DFT results

## α-Ga2O3 (R-3c) with Sb on 6.25% of the Ga sites (2.6×10²¹ cm⁻³), periodic array of neutral dopants, at the undoped r2SCAN lattice, no spin-orbit coupling
HSE06 on r²SCAN geometries results
remark: not checked against measurements; one dopant per cell can't show mixed charge states
free carriers per dopant in the host bands: 0.00

## 2H-WSe₂ (P63/mmc) substitutionally doped with tellurium to 6.7×10²⁰ cm⁻³ (2.08% of the selenium sites), bulk layered crystal, periodic array of neutral dopants, at the undoped r2SCAN+rVV10 lattice, no spin-orbit coupling
LAK on r²SCAN+rVV10 geometries results
remark: not checked against measurements
free carriers per dopant in the host bands: 0.00

## GaN in the P63mc structure containing 6.1×10²⁰ antimony impurities per cubic centimeter on 1.39% of the nitrogen lattice positions, periodic array of neutral dopants, at the undoped r2SCAN lattice, no spin-orbit coupling
LAK on r²SCAN geometries results
remark: not checked against measurements
free carriers per dopant in the host bands: 0.00

## 2H-MoSe2 (P63/mmc) with F on 1% of the Se sites (3.2×10²⁰ cm⁻³), bulk layered crystal, periodic array of neutral dopants, at the undoped r2SCAN+rVV10 lattice, site symmetry m, no spin-orbit coupling
LAK on r²SCAN+rVV10 geometries results
remark: not checked against measurements; another form is close in energy, and other methods may prefer it; one dopant per cell can't show mixed charge states
free carriers per dopant in the host bands: 0.00